DFT results

rhombohedral molybdenum(IV) sulfide, +1.5% shear strain between [0001] and [11-20] by GFN1-xTB (tight binding) (remark: doubtful: it relaxed to a cell whose proportions differ from the given one's by over 8%) -> min. optical phonon freq. at Γ (imag. as negative) 239.6 1/cm
Cd2 S1 Se1 [#156], +1.5% uniaxial strain along [0001] by PBEsol -> min. optical phonon freq. at Γ (imag. as negative) 38.02 1/cm
Ge1 Hf4 Si3 [#10] by PET-MAD-S 1.6 (machine-learned potential) -> min. optical phonon freq. at Γ (imag. as negative) -132.7 1/cm
tin(IV) sulfide [#227] by PBE -> min. optical phonon freq. at Γ (imag. as negative) 61.76 1/cm
hexagonal WSi2 [P6222] by optB88-vdW -> min. optical phonon freq. at Γ (imag. as negative) 142.4 1/cm
Ba2ZrTiO6 [Fm-3m] by PBEsol -> min. optical phonon freq. at Γ (imag. as negative) 109.6 1/cm
cadmium carbodiimide [#166] by MACE-MPA-0 (machine-learned potential) -> min. optical phonon freq. at Γ (imag. as negative) 152.8 1/cm
intermetallic FeCo3 [#12] by MEAM (force field) -> min. optical phonon freq. at Γ (imag. as negative) 129.1 1/cm
TiP-type zirconium monoarsenide by r2SCAN -> min. optical phonon freq. at Γ (imag. as negative) 93.05 1/cm
tungsten triselenide [#2] by PBEsol -> min. optical phonon freq. at Γ (imag. as negative) 34.76 1/cm
copper gallium aluminum oxide Cu2GaAlO4 [#10] by SevenNet-0 (machine-learned potential) -> min. optical phonon freq. at Γ (imag. as negative) 54.84 1/cm
yttrium lead tantalum oxide YPb2TaO6 [#123], on the lattice of ScPb2TaO6 by PBE -> min. optical phonon freq. at Γ (imag. as negative) -260.4 1/cm
ω-molybdenum by PBE -> min. optical phonon freq. at Γ (imag. as negative) -203.9 1/cm
beta-trisilicon tetranitride [#176], -1.2% biaxial strain in the (0001) plane by PBEsol -> min. optical phonon freq. at Γ (imag. as negative) 165.2 1/cm
Al4 P3 Sb1 [#215], +2% uniaxial strain along [001], other dimensions held by GFN1-xTB (tight binding) -> min. optical phonon freq. at Γ (imag. as negative) 78.39 1/cm
scandium indium aluminum nitride Sc2InAlN4 [#12], +2.4% uniaxial strain along [100] by PET-OMat-S (machine-learned potential) -> min. optical phonon freq. at Γ (imag. as negative) 127.6 1/cm
cubic strontium titanium oxide, -1.5% uniaxial strain along [001] by PET-OMat-S (machine-learned potential) -> min. optical phonon freq. at Γ (imag. as negative) -148.2 1/cm
Cd5 S4 Se1 [#8] by Stillinger-Weber (force field) -> min. optical phonon freq. at Γ (imag. as negative) 88.29 1/cm
NiZn4 [I4/mmm] by PET-OMat-S (machine-learned potential) -> min. optical phonon freq. at Γ (imag. as negative) 72.76 1/cm
HfZrSe4 [C2/m], +0.5% biaxial strain in the (100) plane by PET-OMat-S+D3(BJ) (machine-learned potential) -> min. optical phonon freq. at Γ (imag. as negative) 62.05 1/cm
tungsten molybdenum selenide W3MoSe12 [#75] by PET-MAD-S 1.6 (machine-learned potential) -> min. optical phonon freq. at Γ (imag. as negative) -43.82 1/cm
C2 Si1 Sn1 [#115] by PBEsol -> min. optical phonon freq. at Γ (imag. as negative) 230.2 1/cm
scandium gallium sulfide ScGaS3 [#156], at 1.5 GPa by PBE+D3(BJ) -> min. optical phonon freq. at Γ (imag. as negative) 55.02 1/cm, average electronic part of the relative permittivity 7.284, n∞ (orientational average) 2.699
intermetallic TiNbMo4 [#10] by PET-OMAD-S (machine-learned potential) -> min. optical phonon freq. at Γ (imag. as negative) 129.3 1/cm